Computed values

Compound & System & Method & Remark & ¹⁷⁷Hf A-tensor eigenvalue of smallest magnitude [MHz] & Intermediate-magnitude principal value of the ¹⁷⁷Hf hyperfine tensor [MHz] & ¹⁷⁷Hf HFC principal value A$_{ii}$ (greatest in magnitude) [MHz] \\
\hline
m-hafnium(IV) oxide & complex formed by fluorine on the oxygen site and yttrium on the hafnium site, charge -1, spin 1/2, on the O site with 3 Hf at a mean 2.08 Å, about C1 symmetry, nucleus: Hf with 6 O at 2.07 to 2.27 Å and 1 F at 2.16 Å, with the most spin & DFT-HSE06 & hardly checked against measurements for such a metal; the orbital term is left out, and may be large; the isotropic part lacks core polarization & 4.25 & -14.3 & -21.6 \\